Calculated properties

compound	case	functional	remark	log10 of the equilibrium fractional coverage by the intact molecule, ignoring reactions (250 °C)
β-Si$_3$N$_4$(0001) slab carrying 6.0 OH and 6.0 NH surface groups per nm²	tricarbonyl(trimethylenemethane)ruthenium adsorbed on a full inhibitor layer of bis(dimethylamino)dimethylsilane (bound by SiMe2(NMe2)2 + H* → SiC4H12N* + C2H7N; 2.0 per nm²), less one molecule per cell,, 1.50 nm² cell, gas at 10 Pa	transition-state theory on optB88-vdW//r2SCAN+rVV10	not checked against measurements; the slab has a lower form; with estimated vibrations	-5.6